DFT results

With DD-r2SCAN, we obtain for interstitial N in zinc-blende GaAs in F-43m (in its lowest form at each charge) a V$_{rel}$ (q = 0) of 11.2 Å3, a minimum dE_f/dε over defect orientations for biaxial tensile strain in the (001) plane, charge state 0 of -123 meV/%, a max. slope of formation energy vs. (001) biaxial tensile strain across orientational variants of the defect, charge 0 of 68 meV/%, a lowest slope of formation energy vs. tensile strain among defect orientations, uniaxial stress along [110], charge 0 of -61 meV/% and a strain derivative of the defect formation energy for uniaxial stress along [110] (tensile strain positive), charge state 0, maximum over defect orientations of 83 meV/%.
Calculations on a defect pair of a carbon dopant on a silicon site and a zirconium dopant on a silicon site (CSi–ZrSi) in quartz (silicon(IV) oxide) in P3$_{2}$21 (charge -1, spin 1/2, about C1 symmetry, nucleus: Si with 4 O at 1.60 to 1.62 Å, 2.54 Å from the atom with the most spin) with PBEsol on HSE06 geometries (remark: a lower, rearranged state exists; the isotropic part lacks core polarization) yield a Si-29 contact hyperfine constant of -23.2 MHz and a silicon-29 dipolar hyperfine coupling constant (A∥ − A$_{iso}$)/2 of -2.25 MHz.
Calculations on S on N's site at the perfect basal screw dislocation in GaN in P63mc (Burgers vector 1/3⟨11-20⟩, line along ⟨11-20⟩, core structure: shuffle set, in the middle of a six-membered ring, one defect per 12.7 Å of line) with r2SCAN yield a S nearest-neighbour distance at the dislocation core (q = +1) of 2.30 Å, a Löwdin charge on S at the dislocation core in charge state +1 of -0.13 e, a separation between the most favourable binding site and the centre of the dislocation core in charge state +1 of 1.4 Å and an excess Voronoi volume of its most stable site in the clean dislocation core, for charge state +1 of 3.2 %.
Calculations on an N atom (in C5H15N2Sn; bonded to 2 C and Sn, and to Zn of the surface) of the adsorbed product of the step O-H* + SnMe(NMe2)3 → O-SnMe(NMe2)2* + HNMe2 on hydroxylated wurtzite ZnO(0001) with a bridging OH density of 5.6 × 10¹⁴ cm⁻² (areal coverage of 0.92 per square nanometer) with r2SCAN ΔSCF on r2SCAN+rVV10 geometries (remark: not checked against measurements; the slab has an unscreened polarization field; the product may have lower forms) yield a core-level N 1s binding-energy shift (relative to N bonded to 2 C and Sn in gaseous SnMe(NMe2)3) of -1.80 eV, an initial-state part of the N 1s shift (relative to N bonded to 2 C and Sn in gaseous SnMe(NMe2)3) of -0.54 eV and a final-state (screening) part of the N 1s shift (relative to N bonded to 2 C and Sn in gaseous SnMe(NMe2)3) of -1.26 eV.
Calculations on the gas-phase dissociation Co(acac)(C2H4) → Co(C2H4) + acac (acac: acetylacetonato) with r2SCAN-D4//ωB97X-D3(BJ) (remark: not checked against measurements; a ground state's spin is unsure) yield a bond dissociation energy at 0 K of 4.77 eV.
With HISS, we obtain for a Se vacancy with added F close to the interface between amorphous Al$_{2}$O$_{3}$ and the underlying monolayer WSe$_{2}$ (1.6 Å inside the WSe$_{2}$ monolayer, measured from interface 1) (remark: one site in one model; includes a wider rearrangement of the stack; the same calculation in HSE06 missed its lab check) an ε(+1/-1) − E$_{VBM}$ (monolayer WSe$_{2}$) of 0.32 eV and an ε(-1/-2) − E$_{VBM}$ (monolayer WSe$_{2}$) of 1.33 eV.
With TASK, we obtain for an As vacancy near the interface of Al2O3 on cation-terminated In0.5Ga0.5As(001) (4.9 Å into the In0.5Ga0.5As from interface 1, the upper cation-terminated (001) face of In0.5Ga0.5As against Al2O3) (remark: one site in one model; one charge is only metastable; the same calculation in HSE06 missed its lab check) a thermodynamic charge transition level ε(+3/+2) referenced to the In$_{0.5}$Ga$_{0.5}$As valence band maximum of -0.37 eV.
Calculations on the reaction of [Ta(C$_{5}$H$_{7}$O$_{2}$)(OH)$_{4}$] with C$_{5}$H$_{8}$O$_{2}$ in water to give [TaO(C$_{5}$H$_{7}$O$_{2}$)$_{2}$(OH)] and 2 H$_{2}$O (ligand, in any protonation state: acetylacetonate) with PBE0-D3(BJ)/SMD//B3LYP-D4 with 12 explicit outer waters (remark: not checked against measurements, and ωB97M-V/SMD's mean absolute error on binding constants is 2.5 log units) yield a log K at 25 °C of 3.7.
With HSE06, we obtain for a bismuth dopant on a lead site (BiPb) in galena (lead monosulfide) in Fm$\bar{3}$m (remark: a further charge may be stable; this method missed its lab check) a most positive thermodynamically stable charge state of 1 e and a minimum stable charge q$_{min}$ of 0.00 e.
With r2SCAN, we obtain for a periodically ordered alloy containing 1 Cr_Ru per 16 Ru lattice sites in elemental ruthenium (Ru) in P6$_{3}$/mmc (Ru$_{15}$Cr (P$\bar{6}$m2), uncharged cell, stretched in the [0001] direction with all other strains free to relax) a lateral strain ε$_{lat}$ normal to the plane containing the load axis and [2$\bar{1}$$\bar{1}$0] at 1% longitudinal tensile strain of -0.2 %, a lateral strain ε$_{lat}$ normal to the plane containing the load axis and [2$\bar{1}$$\bar{1}$0] at 2.5% longitudinal tensile strain of -0.5 %, a lateral strain ε$_{lat}$ normal to the plane containing the load axis and [2$\bar{1}$$\bar{1}$0] at 5% longitudinal tensile strain of -0.9 %, a lateral strain ε$_{lat}$ normal to the plane containing the load axis and [2$\bar{1}$$\bar{1}$0] at 7.5% longitudinal tensile strain of -1.2 %, a lateral strain ε$_{lat}$ normal to the plane containing the load axis and [2$\bar{1}$$\bar{1}$0] at 10% longitudinal tensile strain of -1.6 % and a lateral strain ε$_{lat}$ normal to the plane containing the load axis and [2$\bar{1}$$\bar{1}$0] at 12.5% longitudinal tensile strain of -2.0 %.
Calculations on an H atom (neighbours Zn at 1.62 Å (which has 3 O), Zn at 1.77 Å (4 O); nearest O at 2.56 and 2.58 Å) at an O vacancy with one H 2.6 Å away (charge -1; as H on metal; the missing O was bonded to 2 In and 2 Zn; the metals nearest to the vacant site are In at 1.6 Å, In at 2.0 Å, Zn at 2.2 Å, Zn at 2.3 Å and Ga at 3.4 Å) in low-density a-InGaZnO$_{4}$ (ρ = 5.24 g/cm³) with LAK on r2SCAN geometries (remark: such values missed their lab check, which had only other elements; a learned potential made the glass; metals trap two of the electrons, and in HSE06 such forms are almost never as stable as charge +1) yield a ²H quadrupolar coupling constant (C_Q) of 0.049 MHz and an EFG asymmetry parameter η of 0.64.
Calculations on CH$_{3}$* on Al/Ni-terminated NiAl(110) with Ni* preadsorbed at 22.4 nm⁻² (0.94 nm² surface supercell) with rev-vdW-DF2 (remark: the surface itself rearranges; the program warned about an electronic state; the layer rearranges into a lower form than its reference) yield a sum of net atomic Bader charges over the adsorbate of -0.23 e, a work function shift upon adsorption of -0.41 eV and a largest harmonic frequency of the adsorbed species of 2999 cm^-1.